Calculated properties

Calculations on CsRbK4Te2H2 in I4/mmm with DFT (r2SCAN) yield a mean electron effective mass of 0.46 electron masses.
Calculations on GeSSe in P21/c with HSE06+D3(BJ) yield a mean electron effective mass of 0.62 electron masses.
With DFT (r2SCAN), we obtain for RbKAuAs in P21/m a mean electron effective mass of 0.34 electron masses.
With DFT (PBEsol), we obtain for Ca3Ga2As4 in C2/c a mean electron effective mass of 0.32 electron masses.
With DFT (PBEsol), we obtain for silver lanthanum double tungstate in I-4 a mean electron effective mass of 1.23 electron masses.
Calculations on Cs2Li4AsSb in Pmm2 with WC yield a mean electron effective mass of 0.20 electron masses.
With DFT (PBEsol), we obtain for KInC2O6 in R-3 (remark: doubtful) a mean electron effective mass of 0.92 electron masses.
With rVV10, we obtain for GaBrI2 in Cm a mean electron effective mass of 0.43 electron masses.
With mTASK, we obtain for CsRbAlInO4 in P2/m a mean electron effective mass of 0.41 electron masses.
Calculations on NaTlI2 in R3m with DFT (r2SCAN) yield a mean electron effective mass of 0.62 electron masses.
Calculations on YInP2O8 in I-4m2 with DFT-LDA yield a mean electron effective mass of 0.52 electron masses.
With hybrid DFT (HSE06), we obtain for Ba3Sr3S2Se4 in C2 (remark: doubtful) a mean electron effective mass of 0.41 electron masses.
Calculations on NaLi2Sb in R3m with TASK yield a mean electron effective mass of 0.26 electron masses.
With r²SCAN+D4, we obtain for Rb2K3LiO2Te in Pmm2 a mean electron effective mass of 0.44 electron masses.
With HSE06+D3(BJ), we obtain for ZrSn2S2Se4 in P3m1 a mean electron effective mass of 0.50 electron masses.
With TASK, we obtain for BaSrMgAs2 in Cmc21 a mean electron effective mass of 0.38 electron masses.